Simulation summary

r2SCAN meta-GGA gives the (11-26) surface of ZnPtF6 in R-3 (ending in 2 F (out of 3 F) over F (out of 3 F) and ZnPt, from the bulk band edges) an electron affinity of 6.61 eV.

r2SCAN meta-GGA gives the (210) surface of CsRb2SiF7 in P4/mbm (ending in Rb over CsF (out of CsSiF), F, 2 F, Si (out of CsSiF) and 2 F and, on the other side, ending in CsF (out of CsSiF) over 2 F, Rb, F, Rb, Si (out of CsSiF), F and F) a γ_avg of 0.26 J/m^2, a filled surface-state position with respect to the VB maximum of 0.27 eV and an azimuthally averaged mean surface stress (tensile > 0) of 0.2 N/m.